{"compound": "calcium yttrium selenide (CaYSe2)", "space_group": "P4/mmm", "system": "substitutional lead on the calcium site, substitution level 1/8", "method": "r2SCAN", "ΔE_sub [eV]": 3.91}
{"compound": "GaAl2N2P", "space_group": "P1", "system": "substitutional tin on the aluminum site (site 3 of 4), substitution level 1/8", "method": "PBEsol+D3(BJ)", "remark": "doubtful: it includes the strain energy of another functional's geometry", "ΔE_sub [eV]": 2.81}